Simulation summary

LaScTa2O8 (P2) by DFT (PBEsol) -> energy of mixing from LaTaO4 and ScTaO4 in the P2/c structure 49.12 meV/atom